Calculated properties

r²SCAN predicts that FeVF6 in Fm-3m (remark: not the ground state; doubtful: the cells may be in different spin or electronic states, so their differences needn't come from the stated change) has a lowest q = 0 optical phonon frequency ν_opt (minus sign if imaginary) of -952.8 cm-1. HISS predicts that ScGa4AlP6 in P3m1, #156 has a calculated E_g of 1.95 eV. HSE06 predicts that stannite silver zinc tin sulfide (+1.5% biaxial strain parallel to (001)) has a lattice strain Δd/d_0 of the (001) planes of -1.828 %. PBEsol+DMFT predicts that Ta5Fe in P4/mmm, #123 (+1.2% biaxial strain parallel to (100)) has a long-time d-shell moment in the paramagnet (maximum over sites) of 0.468 Bohr magnetons, a maximum short-time (τ = 0) d-shell moment of 1.831 Bohr magnetons and a mass enhancement m*/m of 1.203. r2SCAN+D3(BJ) predicts that Au3Ga3SSe5 in Cm has an average Au-site bond length (4 nearest neighbors) of 2.714 Å. r²SCAN gives RuCu8 in I4/mmm, #139 (at a pressure of 6 GPa) a lowest q = 0 optical phonon frequency ν_opt (minus sign if imaginary) of 149.5 cm-1. r²SCAN gives K2Ta2SeS3 in P3m1 a lowest q = 0 optical phonon frequency ν_opt (minus sign if imaginary) of 39.84 cm-1. PBEsol predicts that V2In in I4/mmm (-2% biaxial strain in the (001) plane) has a cell volume per atom of 15.2 Å³ per atom.